DFT results

Q: What does DFT-r2SCAN give for Mn4 Mo1 Ti3 (P4/mmm, no. 123)?
A: The magnetic moment is 0.0 μB/atom.

Q: What does DFT-r2SCAN give for Al1 F12 K2 Zn3 (R-3m, no. 166)?
A: The magnetic moment is 0.1 μB/atom.

Q: What does DFT-r2SCAN give for Ir3 Mn1 Y2 (P63/mmc, no. 194)?
A: The magnetic moment is 0.0 μB/atom.

Task: estimate the r2SCAN+U result for Fe1 In2 O8 Te1 (Cmmm, no. 65).
Answer: magnetic moment 0.0 μB/atom

Q: What does DFT-r2SCAN give for As2 Ir1 Ti6 (P-62m, no. 189)?
A: The magnetic moment is 0.0 μB/atom.

Q: What does DFT-r2SCAN give for Ni7 Th2 (R-3m, no. 166)?
A: The magnetic moment is 0.1 μB/atom.

Q: What does r2SCAN+rVV10 give for Mg3 Mn1 Te4 (P-4m2, no. 115)?
A: The magnetic moment is 0.0 μB/atom.

Q: What does r2SCAN+U+rVV10 give for Cl7 Fe1 Te1 (P1, no. 1)?
A: The magnetic moment is 0.0 μB/atom.